DFT results

| Compound | Space group | System | Method | Result |
|---|---|---|---|---|
| Fe<sub>5</sub>Pt<sub>3</sub> | P4/mmm, tetragonal | - | PBEsol+DMFT | largest long-lived d-shell local moment in the paramagnetic state 2.290 Bohr magnetons; largest instantaneous d-shell moment m<sub>inst</sub> 2.647 Bohr magnetons |
| In<sub>3</sub>P<sub>2</sub>Sb | I4/mmm, tetragonal | 2 GPa | r²SCAN-L | V/N 23.0 Å3/atom |